Computed values

Compound & Space group & Case & observed & Method & Remark & Result \\
\hline
L12 Ni3Mn & Pm-3m & - & ordered moment = 3.18 μB (Cu3Au type, ordered, for Mn, 298 K, neutron diffraction) & GGA-PBEsol & - & elastic constant C44 150.8 GPa; largest spin moment on one atom 2.969 μB; Poisson's ratio (Hill average) 0.275; longitudinal speed of sound in a polycrystal 6.284 km/s; transverse speed of sound in a polycrystal 3.499 km/s; elastic Debye temperature 525.5 K \\
MgZnSe$_{2}$ & R3m & - & - & GGA-PBE & - & lowest optical phonon at the zone centre (negative if imaginary) 53.81 cm⁻¹ \\
In$_{4}$Ga$_{3}$BN$_{8}$ & Pm & - & - & HSE06@PBE & - & calculated smallest direct gap 1.240 eV \\
cubic SrHfO$_{3}$ & Pm-3m & at 8 GPa & - & GGA-PBE & doubtful & lowest optical phonon at the zone centre (negative if imaginary) 44.99 cm⁻¹ \\
TaVCo$_{6}$ & P-6m2 & at 12 GPa & - & r²SCAN & - & volume 10.7 Å³/atom \\
HfSSe & - & 2D form & - & GGA-PBEsol & - & ionization energy 5.87 eV \\
Nb$_{5}$VN$_{3}$ & Cm & +1.5% biaxial strain in (001), no Poisson relaxation & - & RPBE & - & density of states within about 0.2 eV of the Fermi level 0.477 states/eV per atom \\
LaLuAl$_{2}$O$_{6}$ & P4/mmm & - & - & GGA-PBE & - & density 7.334 g/cm³; mean distance to the nearest neighbour 2.012 Å; lattice constant a 3.745 Å; lattice constant c 7.487 Å; mean distance from the Lu site to its 12 nearest neighbours 2.614 Å \\